Calculated properties

Formula  Space group  Case  Method  Remark  Result
MoWRhCo intermetallic  #47  1/1 superlattice  HSE06 hybrid DFT  -  atomic volume 13.5 Å^3/atom
Cs₂Cu₂SSe  #38  -  r2SCAN meta-GGA  doubtful  hole effective mass (harmonic mean over directions) 0.604 m_0
HfZrTiRuN4  P2/m  1 + 1 superlattice  r2SCAN meta-GGA  -  D(E) averaged from about 0.4 eV below to about 0.4 eV above EF 0.567 states/eV per atom
HfCrCu₆ intermetallic  #123  1/1 superlattice  PBEsol+SOC  -  net spin moment 0.57 μ_B/atom
SrMg₃Ag₂ intermetallic  #191  -  r2SCAN meta-GGA  -  calculated Eg 0.00 eV
rock salt manganese selenide  -  -  AM05  not the ground state  net spin moment 2.32 μ_B/atom
Al₂InNP₂  #156  -  HSE12s  -  calculated Eg 0.83 eV
CCoIrMgRu  #25  2/2 superlattice  HSE06 hybrid DFT  -  D(E) averaged from about 0.4 eV below to about 0.4 eV above EF 0.315 states/eV per atom